- Si(100)-(2×1):H,OH with one of each on every dimer and all OH along the same edge of the row, Si atom (in a molecule with no bond to the surface; bonded to O and 3 C) of intact adsorbed SiMe3(OMe), adsorption density 0.85 nm⁻²: PBEsol ΔSCF on r²SCAN+rVV10 geometries (remark: its lab check passed, but had no case like this; the surface is metastable, as it has a lower form) Si 2p3/2 BE (vs. E_vac of the adsorbate-free surface, one-point calibration to experiment) 106.16 eV, Si 2p3/2 CLS relative to the substrate component 2.45 eV
- oxygen-vacancy–fluorine complex near the interface of SiO2-capped polar GaN, GaN(000-1)/a-SiO2, N face, interface 2, distance 1.4 Å into a-SiO2: TASK (remark: one site in one model; one charge is only metastable; the same calculation in HSE06 missed its lab check) +1/0 trap level above the GaN valence band edge 3.57 eV
- gas-phase dissociative ionization e⁻ + SiMe3(CH2tBu) → SiMe2(CH2tBu)⁺ + CH3 + 2 e⁻: CCSD(T)//ωB97X-D3(BJ) (remark: not checked against measurements) thermochemical threshold at 0 K 9.85 eV
- alpha-GaN, Mn–As complex (MnGa–AsN), charge -1, spin 5/2, about C3v symmetry, nucleus: Ga with 4 N at 1.96 to 1.98 Å, 5.66 Å from the atom with the most spin: HSE06 ⁶⁹Ga quadrupolar coupling constant CQ 9.61 MHz, EFG asymmetry (Vxx − Vyy)/Vzz 0.00, ∫(ρ↑ − ρ↓) dV over the atom's Voronoi cell 0.005 electrons, integrated d spin density inside the atomic PAW sphere 0.001 electrons